First-principles data

formula  space group  theory  remark  energy relative to the Cc structure [meV/atom]
anatase-type SnO2  I41/amd  B1WC  doubtful: it includes the strain energy of another functional's geometry  -372.6